* BaSiTeO6 (space group P-31c): DFT (r2SCAN) u_rms of O along c at 298 K 0.088 Å, root mean square atomic displacement (O, ⊥ c, 298 K) 0.079 Å
* Fe(C4H4N8)(SCN)2·2H2O (space group P-1): r2SCAN+rVV10 rms displacement of H along the a axis at 298 K 0.164 Å, rms displacement of H along the b axis at 298 K 0.204 Å, u_rms of H along c at 298 K 0.181 Å, rms displacement of S along the a axis at 298 K 0.131 Å, rms displacement of S along the b axis at 298 K 0.177 Å, u_rms of S along c at 298 K 0.139 Å
* NH4In(C2O4)2·2H2O (space group P6222): r2SCAN+rVV10 u_rms of C along c at 298 K 0.134 Å, root mean square atomic displacement (C, ⊥ c, 298 K) 0.124 Å, u_rms of O along c at 298 K 0.188 Å, root mean square atomic displacement (O, ⊥ c, 298 K) 0.147 Å
* Sr2VO4Cl (space group Pbcm): DFT (r2SCAN) rms displacement of O along the a axis at 298 K 0.099 Å, rms displacement of O along the b axis at 298 K 0.097 Å, u_rms of O along c at 298 K 0.104 Å, rms displacement of Cl along the a axis at 298 K 0.141 Å, rms displacement of Cl along the b axis at 298 K 0.166 Å, u_rms of Cl along c at 298 K 0.108 Å
* Rb2AgF5 (space group P4/mmm): DFT (r2SCAN) u_rms of Rb along c at 298 K 0.146 Å, root mean square atomic displacement (Rb, ⊥ c, 298 K) 0.183 Å, u_rms of Ag along c at 298 K 0.088 Å, root mean square atomic displacement (Ag, ⊥ c, 298 K) 0.117 Å, u_rms of F along c at 298 K 0.166 Å, root mean square atomic displacement (F, ⊥ c, 298 K) 0.166 Å
* ZnPt3O6 (space group Cmmm): DFT (r2SCAN) rms displacement of Zn along the a axis at 298 K 0.109 Å, rms displacement of Zn along the b axis at 298 K 0.083 Å, u_rms of Zn along c at 298 K 0.077 Å, rms displacement of Pt along the a axis at 298 K 0.048 Å, rms displacement of Pt along the b axis at 298 K 0.051 Å, u_rms of Pt along c at 298 K 0.053 Å
* K2MnSe2 (space group Ibam): r2SCAN+rVV10 rms displacement of Se along the a axis at 298 K 0.152 Å, rms displacement of Se along the b axis at 298 K 0.140 Å, u_rms of Se along c at 298 K 0.122 Å
* Ba3CaSn2 (space group Ibam): DFT (r2SCAN) rms displacement of Ba along the a axis at 298 K 0.161 Å, rms displacement of Ba along the b axis at 298 K 0.135 Å, u_rms of Ba along c at 298 K 0.152 Å, rms displacement of Ca along the a axis at 298 K 0.128 Å, rms displacement of Ca along the b axis at 298 K 0.127 Å, u_rms of Ca along c at 298 K 0.118 Å
* Mn7SiO12 (space group I4_1/acd): r2SCAN+U u_rms of Mn along c at 298 K 0.063 Å, root mean square atomic displacement (Mn, ⊥ c, 298 K) 0.073 Å, u_rms of Si along c at 298 K 0.059 Å, root mean square atomic displacement (Si, ⊥ c, 298 K) 0.059 Å, u_rms of O along c at 298 K 0.077 Å, root mean square atomic displacement (O, ⊥ c, 298 K) 0.078 Å
* VSbO4 (space group P21/c): DFT (r2SCAN) rms displacement of V along the a axis at 298 K 0.055 Å, rms displacement of V along the b axis at 298 K 0.059 Å, u_rms of V along c at 298 K 0.057 Å, rms displacement of Sb along the a axis at 298 K 0.050 Å, rms displacement of Sb along the b axis at 298 K 0.050 Å, u_rms of Sb along c at 298 K 0.048 Å
* BaSr4O5 (space group C2/m): DFT (r2SCAN) rms displacement of O along the a axis at 298 K 0.093 Å, rms displacement of O along the b axis at 298 K 0.093 Å, u_rms of O along c at 298 K 0.093 Å
* BiCu2O2(AsO4) (space group Pnma): DFT (r2SCAN) rms displacement of Bi along the a axis at 298 K 0.081 Å, rms displacement of Bi along the b axis at 298 K 0.088 Å, u_rms of Bi along c at 298 K 0.083 Å, rms displacement of Cu along the a axis at 298 K 0.089 Å, rms displacement of Cu along the b axis at 298 K 0.071 Å, u_rms of Cu along c at 298 K 0.093 Å
* EuAl2Cl8 (space group P2/c): r2SCAN+rVV10 rms displacement of Cl along the a axis at 298 K 0.189 Å, rms displacement of Cl along the b axis at 298 K 0.160 Å, u_rms of Cl along c at 298 K 0.190 Å
* Ba3MgGe2 (space group Ibam): DFT (r2SCAN) rms displacement of Ge along the a axis at 298 K 0.116 Å, rms displacement of Ge along the b axis at 298 K 0.124 Å, u_rms of Ge along c at 298 K 0.124 Å
* SrSn(PO4)2 (space group C2/c): DFT (r2SCAN) rms displacement of P along the a axis at 298 K 0.076 Å, rms displacement of P along the b axis at 298 K 0.064 Å, u_rms of P along c at 298 K 0.072 Å, rms displacement of O along the a axis at 298 K 0.093 Å, rms displacement of O along the b axis at 298 K 0.094 Å, u_rms of O along c at 298 K 0.097 Å
* Co3Ni (space group P63/mmc): DFT (r2SCAN) u_rms of Co along c at 298 K 0.061 Å, root mean square atomic displacement (Co, ⊥ c, 298 K) 0.062 Å, u_rms of Ni along c at 298 K 0.065 Å, root mean square atomic displacement (Ni, ⊥ c, 298 K) 0.062 Å